Simulation summary

a-SiO₂ with a surface OH coverage of 4.1 per nm², reaction O-H* + Ru(EtCp)2 → O-Ru(EtCp)* + EtCpH (Ru(EtCp)2 = bis(ethylcyclopentadienyl)ruthenium) at a full inhibitor layer of (dimethylamino)dimethyl(3,3,3-trifluoropropyl)silane (bound by SiMe2(C2H4CF3)(NMe2) + H* → SiC5H10F3* + C2H7N; 2.1 per nm²), less one molecule per cell,, lateral cell area 1.45 nm², under 10 Pa of gas | transition-state theory on optB88-vdW//r²SCAN+rVV10 (remark: not checked against measurements; from a constrained structure, not a true saddle; one patch of a glass that a learned potential made; the slab has a lower form; with estimated vibrations) | kB T² d ln k/dT for the reaction from the adsorbed state at 250 °C: 2.42 eV | log10 of the forward rate constant from the adsorbed state (s⁻¹) at 250 °C: -12.2 | log10 of the backward rate constant (s⁻¹) at 250 °C: 2.5 | log10 of the probability of reaction per gas-surface collision at 250 °C: -17.4
amorphous Si3N4 with 4.3 NH2 and 4.3 NH per nm², reaction [C8H17O3P]H* + HfCl4 → [C8H17O3P]HfCl3* + HCl at a full inhibitor layer of octylphosphonic acid (bound by OctPO3H2 + NH2* → PC8H18O3* + NH3; 4.3 per nm²), less one molecule per cell,, 1.16 nm² cell | HSE06-D3(BJ)//r²SCAN+rVV10 (remark: not checked against measurements; from a constrained structure, not a true saddle; its edge-sharing tetrahedra may be unusually reactive; one patch of a glass that a learned potential made; the reference layer relaxed to a lower form; the slab has a lower form; the top may be a constrained point on the way into the layer) | transition-state level, with the zero of energy at the separated reactants: -0.31 eV
amorphous Si₂N₂O surface terminated with 1.7 NH₂, 3.4 OH and 3.4 NH groups per nm², reaction Ru(dmbd)(CO)3 → Ru(dmbd)(CO)2* + CO (Ru(dmbd)(CO)3 = tricarbonyl(2,3-dimethylbutadiene)ruthenium), lateral cell area: 1.18 nm² | r²SCAN+rVV10 (remark: its edge-sharing tetrahedra may be unusually reactive; one patch of a glass that a learned potential made; the slab has a lower form) | Ru-O distance of the bond formed in the reaction, in the product geometry: 2.35 angstrom
clean c-TaN(100), distorted, reaction HfCpCl3 → C5H4Cl3Hf* + H* (by C-H scission, with the H going to the surface's N; HfCpCl3 = trichloro(cyclopentadienyl)hafnium), lateral cell area: 1.54 nm² | RPBE//r²SCAN+rVV10 (remark: not checked against measurements; a structure isn't fully relaxed; its electronic state is in doubt; the ideal slab's distortion is peculiar to this cell) | energy of the adsorbed products relative to the separated reactants, with surface annealing: -0.20 eV
amorphous Al₂O₃ surface with an OH density of 7.2 nm⁻² and chemisorbed O-Co(C₅H₅)* formed when cobaltocene reacts at O-H* and releases CpH, reaction Co(C5H5)* + H2 → CoH* + CpH, lateral cell area: 1.11 nm² | ωB97M-V//r²SCAN+rVV10 (remark: not checked against measurements; a spin crossing wasn't calculated; its electronic state is in doubt; one patch of a glass that a learned potential made; the precursor's own reaction is doubtful; the reference surface isn't in its lowest form; the reference surface relaxed to a lower form; the slab has a lower form; the surface rearranged as it relaxed) | transition-state level, with the zero of energy at the separated reactants: 1.38 eV
a-HfO₂ with a surface OH coverage of 6.7 per nm², reaction Hf(NMe2)4 → HfC8H24N4(H)* (in which the surface's O-H bond parts, with what it took from the surface in brackets; Hf(NMe2)4 = tetrakis(dimethylamido)hafnium) at a full inhibitor layer of p-toluidine (bound by toluidine + OH* → C7H8N* + H2O; 4.2 per nm²), lateral cell area: 1.19 nm² | optB88-vdW//r²SCAN+rVV10 (remark: not checked against measurements; a higher saddle may lie on the way; one patch of a glass that a learned potential made) | transition-state level, with the zero of energy at the separated reactants: 2.14 eV | activation energy from the adsorbed state: 3.06 eV
Mo(110), with half a layer of O in threefold hollows (2×1), HfCl4 adsorbed on a full inhibitor layer of butanethiol (bound by BuSH → C4H9S* + ½ H2; 5.0 per nm²), 1.82 nm² cell, gas at 10 Pa | transition-state theory on rev-vdW-DF2//r²SCAN+rVV10 (remark: not checked against measurements; with estimated vibrations) | log10(θ) at adsorption-desorption equilibrium for the intact molecule, 250 °C, reactions ignored: -9.4
hydroxylated m-ZrO₂(-111) with 4.5 bridging OH/nm², reaction O-H* + Ru(EtCp)(dmpd) → O-Ru(EtCp)* + Hdmpd (Ru(EtCp)(dmpd) = (2,4-dimethylpentadienyl)(ethylcyclopentadienyl)ruthenium), lateral cell area 1.33 nm², under 10 Pa of gas | transition-state theory on rev-vdW-DF2//r²SCAN+rVV10 (remark: this method missed its lab check on sticking probabilities) | kB T² d ln k/dT for the reaction from the adsorbed state at 250 °C: 1.37 eV | log10 of the forward rate constant from the adsorbed state (s⁻¹) at 250 °C: 1.0 | log10 of the backward rate constant (s⁻¹) at 250 °C: 5.9 | log10 of the probability of reaction per gas-surface collision at 250 °C: -10.1
bare ruthenium(0001), reaction [C4H10O3Si]* + Ru(tmm)(CO)3 → [C4H10O3Si]Ru(tmm)(CO)2* + CO (Ru(tmm)(CO)3 = tricarbonyl(trimethylenemethane)ruthenium) at a full inhibitor layer of butyltrihydroxysilane (bound by Si(nBu)(OH)3 → SiC4H11O3* + ½ H2; 5.1 per nm²), less one molecule per cell,, lateral cell area 1.57 nm², under 10 Pa of gas | transition-state theory on rev-vdW-DF2//r²SCAN+rVV10 (remark: not checked against measurements; the reference layer relaxed to a lower form; with estimated vibrations) | log10 of the forward rate constant from the adsorbed state (s⁻¹) at 250 °C: -10.6
bare W(110), reaction Hf(NMe2)4 → C8H23HfN4* + H* (by C-H scission; Hf(NMe2)4 = tetrakis(dimethylamido)hafnium) at a full inhibitor layer of dichlorodimethylsilane (bound by SiMe2Cl2 → SiC2H6* + 2 Cl*; 2.0 per nm²), less one molecule per cell,, 1.48 nm² cell | r²SCAN+rVV10 | Bader atomic charge of the W atom taking part in the reaction, at the transition state: 0.14 e | Bader atomic charge of the C atom taking part in the reaction, at the transition state: 0.53 e | Bader atomic charge of the H atom taking part in the reaction, at the transition state: -0.31 e
bare (100)-oriented Ge surface reconstructed into a p(2×2) pattern of tilted dimers, reaction Ge2H6 → GeH2(GeH3)* + H*, lateral cell area 1.28 nm², under 10 Pa of gas | transition-state theory on optB88-vdW//r²SCAN+rVV10 (remark: r2SCAN+rVV10 missed its lab check on sticking probabilities; a lower path may exist; the product can fall back, so it assumes a further step that takes 1 s) | log10(r_net / s⁻¹) per site at 150 °C, competing reactions neglected: 0.8 | log10(r_net / s⁻¹) per site at 250 °C, competing reactions neglected: 0.3 | log10(r_net / s⁻¹) per site at 350 °C, competing reactions neglected: -1.5 | log10(r_net / s⁻¹) per site at 450 °C, competing reactions neglected: -3.0
bare rhodium(111), MoO2Cl2 adsorbed, lateral cell area: 0.99 nm² | r²SCAN+rVV10 (remark: r2SCAN+rVV10's magnetism here may be an artefact) | change in the cell's dipole moment on adsorption (positive if its positive end points outward): -0.33 e Å | Φ(with adsorbate) − Φ(without adsorbate): 0.58 eV | zero-point correction to the adsorption energy, ΔE_ZPE: 0.00 eV | adsorption entropy from harmonic vibrational frequencies at 250 °C and 1 bar: -177 J/(mol K)
amorphous MoO3 with 4.1 OH per nm² (a model of molybdenum's native oxide), reaction MoCl5 → MoCl4* + Cl* at a full inhibitor layer of (dimethylamino)trimethylsilane (bound by SiMe3(NMe2) + H* → SiC3H9* + C2H7N; 2.7 per nm²), 1.46 nm² cell, gas at 10 Pa | transition-state theory on optB88-vdW//r²SCAN+rVV10 (remark: not checked against measurements; from a constrained structure, not a true saddle; may be too low, as electrons probably enter the slab's coarsely sampled conduction band; one patch of a glass that a learned potential made; with estimated vibrations) | log10 of the forward rate constant from the adsorbed state (s⁻¹) at 400 °C: 5.0
Si(100)-(2×1), with one Cl on each dimer atom, reaction Cl* + Si3H8 → H* + SiH(SiH3)2Cl, 1.18 nm² cell | r²SCAN+rVV10 | H-Si distance of the bond formed in the reaction, in the product geometry: 1.49 angstrom
TiN(100) (clean surface), tricarbonyl(trimethylenemethane)ruthenium adsorbed on a full inhibitor layer of 1-octanethiol (bound by OctSH → C8H17S* + ½ H2; 5.6 per nm²), less one molecule per cell,, lateral cell area 1.78 nm², under 10 Pa of gas | transition-state theory on rev-vdW-DF2//r²SCAN+rVV10 (remark: not checked against measurements; its electronic state is in doubt; the reference layer relaxed to a lower form; with estimated vibrations) | log10(θ) at adsorption-desorption equilibrium for the intact molecule, 250 °C, reactions ignored: -10.7
AlN(0001), with NH2 on three in four of the top Al atoms and NH3 on the rest, carrying the product of Mo(C6H6)2 → Mo(C6H6)* + C6H6, H2 adsorbed, lateral cell area 1.00 nm², under 10 Pa of gas | transition-state theory on optB88-vdW//r²SCAN+rVV10 (remark: not checked against measurements; the polar slab has an unscreened field; the precursor's own reaction is doubtful) | log10(θ) at adsorption-desorption equilibrium for the intact molecule, 250 °C, reactions ignored: -6.1
bare copper(100), reaction [C6H6N]* + MoCl5 → Cl* + [C6H6N]MoCl4* at a full inhibitor layer of aniline (bound by aniline → C6H6N* + ½ H2; 3.9 per nm²), lateral cell area: 1.01 nm² | rev-vdW-DF2//r²SCAN+rVV10 (remark: not checked against measurements) | energy change of reaction from isolated reactants to adsorbed products: -1.38 eV
bare Co(0001), reaction Hf(MeCp)2Me2 → Hf(MeCp)Me2* + MeCp* (Hf(MeCp)2Me2 = dimethylbis(methylcyclopentadienyl)hafnium), 1.47 nm² cell, gas at 10 Pa | transition-state theory on rev-vdW-DF2//r²SCAN+rVV10 (remark: this method missed its lab check on sticking probabilities; from a constrained structure, not a true saddle; with estimated vibrations) | log10 of the forward rate constant from the adsorbed state (s⁻¹) at 250 °C: 2.8
bare tetragonal W2N(001), of the β-Mo2N type, full inhibitor layer of (dimethylamino)trimethylsilane (bound by SiMe3(NMe2) → SiC5H14N* + ½ H2), 1.46 nm² cell, 2.0 molecules per nm² | r²SCAN+rVV10 (remark: the slab has a lower form) | work function: 2.54 eV
(0001) surface of wurtzite CoO bearing 5.7 bridging OH groups per square nanometre, representing cobalt native oxide, reaction C2H5O* + H2O → EtOH + OH* at a full inhibitor layer of ethanol (bound by EtOH + OH* → C2H5O* + H2O; 5.7 per nm²), lateral cell area: 1.40 nm² | rev-vdW-DF2//r²SCAN+rVV10 (remark: r2SCAN+rVV10 missed its lab check on layers' densities and losses; includes a rearrangement of the surface; the reference surface relaxed to a lower form; this method nearly closes the oxide's gap) | activation energy from the adsorbed state: 0.61 eV
hydroxylated (0001) face of hexagonal wurtzite ZnO with OH in bridging positions at 5.6 groups per nm², reaction Hf(NMe2)4 → Hf(NMe2)3* + NMe2* (Hf(NMe2)4 = tetrakis(dimethylamido)hafnium) at a full inhibitor layer of (dimethylamino)trimethylsilane (bound by SiMe3(NMe2) + H* → SiC3H9* + C2H7N; 2.8 per nm²), lateral cell area 1.44 nm², under 10 Pa of gas | transition-state theory on r²SCAN+rVV10 (remark: not checked against measurements; an unconfirmed saddle; in the adsorbed product the ligand only bridges to the surface; the polar slab has an unscreened field; with estimated vibrations) | log10 of the backward rate constant (s⁻¹) at 250 °C: 2.2
clean CoSi₂(111) whose top three atomic planes are Si, Co and Si, in that order, reaction MoO2Cl2 → MoO2Cl* + Cl* at a full inhibitor layer of (dimethylamino)trimethylsilane (bound by SiMe3(NMe2) → SiC5H14N* + H*; 2.7 per nm²), less one molecule per cell,, lateral cell area 1.10 nm², under 10 Pa of gas | transition-state theory on r²SCAN+rVV10 (remark: not checked against measurements; from a constrained structure, not a true saddle; the product can fall back, so it assumes a further step that takes 1 s; with estimated vibrations) | log10(r_net / s⁻¹) per site at 250 °C, competing reactions neglected: 4.2 | log10(r_net / s⁻¹) per site at 400 °C, competing reactions neglected: 3.9 | log10(r_net / s⁻¹) per site at 550 °C, competing reactions neglected: 3.5
disordered RuO₂ layer on Ru(0001), with 3.8 OH per nm² (a model of ruthenium's native oxide), reaction HfCp(OMe)3 → Hf(C5H5)(OMe)2* + OMe* (HfCp(OMe)3 = (cyclopentadienyl)trimethoxohafnium), lateral cell area: 1.57 nm² | r²SCAN+rVV10 (remark: this method missed its lab check on barriers; one patch of a glass that a learned potential made; the saddle may be that of another motion) | transition-state level, with the zero of energy at the separated reactants: -0.98 eV
Si0.5Ge0.5(100), with OH on each dimer's Si and H on its Ge, on alternate sides of the row, MoOCl4 adsorbed, 1.22 nm² cell | transition-state theory on HSE06-D3(BJ)//r²SCAN+rVV10 (remark: not checked against measurements; an electron probably moves on adsorption; one random arrangement of the alloy) | molecular desorption activation energy from the local Arrhenius slope at 250 °C: 1.85 eV | common logarithm of k_des in s⁻¹ for the molecularly adsorbed species leaving intact at 150 °C: -5.5 | common logarithm of k_des in s⁻¹ for the molecularly adsorbed species leaving intact at 250 °C: -1.3 | common logarithm of k_des in s⁻¹ for the molecularly adsorbed species leaving intact at 350 °C: 1.6 | common logarithm of k_des in s⁻¹ for the molecularly adsorbed species leaving intact at 450 °C: 3.6
bare platinum(111), reaction [C4H7O]* + MoO2Cl2 → Cl* + [C4H7O]MoO2Cl* at a full inhibitor layer of butanal (bound by butanal → C4H7O* + ½ H2; 5.4 per nm²), less one molecule per cell,, lateral cell area: 1.67 nm² | optB88-vdW//r²SCAN+rVV10 (remark: not checked against measurements; the reference layer relaxed to a lower form; the top may be a constrained point on the way into the layer) | transition-state level, with the zero of energy at the separated reactants: -0.07 eV
(0001)-oriented 4H-SiC whose topmost Si atoms each carry one OH, reaction O-H* + HfCp(NMe2)3 → O-Hf(C5H5)(NMe2)2* + HNMe2 (HfCp(NMe2)3 = (cyclopentadienyl)tris(dimethylamido)hafnium), lateral cell area: 0.98 nm² | optB88-vdW//r²SCAN+rVV10 (remark: not checked against measurements; on the hexagonally stacked one of this polytype's two terraces) | reaction energy between isolated reactants and isolated products: -0.98 eV | E(separated products) − E(separated reactants), with the surface annealed: -1.06 eV
amorphous WO₃ with an OH density of 4.1 nm⁻², as a model of native W oxide, HfCl4 adsorbed on a full inhibitor layer of butylphosphonic acid (bound by BuPO3H2 + OH* → PC4H10O3* + H2O; 1.4 per nm²), less one molecule per cell,, lateral cell area: 1.46 nm² | r²SCAN+rVV10 (remark: not checked against measurements; one patch of a glass that a learned potential made) | adsorption energy for molecular (undissociated) adsorption, negative if favourable: -1.17 eV